Calculated properties

## Rh2O3(II)-type Fe2O3 (100), t_film = 3.4 Å
LDA results
total magnetic moment per atom: 1.41 μB/atom